Calculated properties

When BaMgSn2O6 (#146) is calculated with HSE, the formation energy is -2.14 eV per atom.

When Mg2Sc2O5 (#194) is calculated with r²SCAN, the formation energy is -3.37 eV per atom.

When CsAg2TlSe2 (#164) is calculated with HSE, the formation energy is -0.57 eV per atom.

When Ba2Se3 (#2) is calculated with r²SCAN, the formation energy is -1.87 eV per atom.

We ran r²SCAN+D3(BJ) on HfMo2Se8 (#164) and found that its formation energy is -0.35 eV per atom.

When SnW3S3Se5 (#156) is calculated with rev-vdW-DF2, the formation energy is -0.48 eV per atom.

We ran r²SCAN on CrCo5 (P-62m) (remark: doubtful) and found that its formation energy is 0.11 eV per atom.

We ran r²SCAN on NaSnAs (#186) and found that its formation energy is -0.42 eV per atom.

We ran HSE on BaZnCdGa2 (Imm2) and found that its formation energy is -0.36 eV per atom.

We ran rMS-RPBEl on SrSi6 (#123) and found that its formation energy is 0.33 eV per atom.

When ZrPd6Bi (P4/mmm) is calculated with rMS-RPBEl, the formation energy is -0.55 eV per atom.

When K3Rb2AuO2Te (#115) is calculated with r²SCAN+D3(BJ)-ATM, the formation energy is -1.21 eV per atom.

We ran HSE on TaMoAuAl5 (#25) and found that its formation energy is -0.36 eV per atom.

We ran r²SCAN on LiSnNO (#59) and found that its formation energy is -1.11 eV per atom.

We ran RPA@r²SCAN on SrZn2O3 (#71) (remark: doubtful: it includes the strain energy of another functional's geometry) and found that its formation energy is -2.14 eV per atom.

When TaPtSSe3 (#156) is calculated with LDA, the formation energy is -0.64 eV per atom.

We ran GGA-PBEsol on Hg5ZnS4TeSe (#6) and found that its formation energy is -0.23 eV per atom.

We ran r²SCAN on LaMn2SiGeC (#99) and found that its formation energy is -0.44 eV per atom.

When Y2Cr3Al (R-3m) is calculated with r²SCAN (remark: doubtful: a missing or small moment may come from starting with too little spin, or none), the formation energy is 0.35 eV per atom.

When Ga4TeS3 (#12) (P1 configuration, 44% heteroatomic pairs) is calculated with r²SCAN+D3(BJ) (remark: doubtful: it includes the strain energy of another functional's geometry), the formation energy is -0.70 eV per atom.

We ran PBEsol+D3(BJ) on Cs2CeI6 (P-3m1) and found that its formation energy is -1.76 eV per atom.

When Ba3MgTa2Se9 (P-3m1) is calculated with r²SCAN, the formation energy is -1.48 eV per atom.

When Sr3WO6 (tristrontium tungstate) (#225) is calculated with GGA-PBEsol, the formation energy is -2.66 eV per atom.

We ran r²SCAN on CoCr2TiSe6 (R3) and found that its formation energy is -0.78 eV per atom.